First-principles data

diffusion of the Si vacancy along the coincidence interface of tetragonal MoSi2(110) with Ti(0001), matched at 4:9 surface cells, rotated by 0.1°, Ti strained by 2.8% and 2.5%; RPBE (remark: the same calculation in r2SCAN missed its lab check; an idealized interface); migration barrier in the easiest direction minus the bulk's, plus the segregation energy: 0.26 eV
diffusion of the interstitial O along the Σ3 (111)[1-10] symmetric tilt grain boundary in CsCl-type IrAl; PBEsol (remark: not checked against measurements; some host atoms leave their sites in the lowest form); migration barrier in the easiest direction minus the bulk's, plus the segregation energy: -1.84 eV